Calculated properties

We ran LAK on r2SCAN geometries on Si3Ge (P-4m2) with Al on 0.521% of the Si sites (1.9×10²⁰ cm⁻³) (ordered alloy, periodic array of neutral dopants, site beside 2 Si and 2 Ge, at the undoped r2SCAN lattice, site symmetry mm2, no spin-orbit coupling) (remark: the same calculation in HSE06 missed its lab check; another form is close in energy, and other methods may prefer it) and found that its hole optical mass is 0.340 m_0 and its bare plasma frequency ω$_p$ is 0.874 eV.